{"formula": "MnCuAl4", "sg": "I422", "xc": "PBE", "lattice constant a [Å]": 5.933, "lattice constant c [Å]": 5.253, "density [g/cm³]": 4.066, "mean distance to the nearest neighbour [Å]": 2.507}
{"formula": "Ta2O5", "sg": "Pmm2", "xc": "r2SCAN", "lattice constant a [Å]": 3.839, "lattice constant b [Å]": 7.335, "lattice constant c [Å]": 6.198, "density [g/cm³]": 8.409, "mean distance to the nearest neighbour [Å]": 1.937, "shortest distance from Ta to its first shell of neighbours [Å]": 1.920, "experiment": "Ta2O5 (phase not stated): density = 8.24 g/cm³"}
{"formula": "In4Al2B2Sb3As5", "sg": "Amm2", "xc": "r2SCAN", "lattice constant a [Å]": 8.152, "lattice constant b [Å]": 8.220, "lattice constant c [Å]": 11.96, "density [g/cm³]": 5.280, "mean distance to the nearest neighbour [Å]": 2.381, "shortest distance from Al to its first shell of neighbours [Å]": 2.449}
{"formula": "AlCoPtNi", "sg": "Pmmm", "xc": "PBEsol", "lattice constant a [Å]": 3.621, "lattice constant b [Å]": 3.662, "lattice constant c [Å]": 3.704, "density [g/cm³]": 11.48, "mean distance to the nearest neighbour [Å]": 2.575, "shortest distance from Al to its first shell of neighbours [Å]": 2.575}